{"formula": "lithium antimonate", "sg": "R-3c, rhombohedral", "case": "(11-20)-oriented surface, t_film = 10.4 Å", "xc": "MGGAC", "electron affinity χ [eV]": 5.92}
{"formula": "lanthanum disulfide", "sg": "Pnma, orthorhombic", "case": "(100)-oriented surface, t_film = 4.0 Å", "xc": "DFT (r2SCAN)", "electron affinity χ [eV]": 3.22}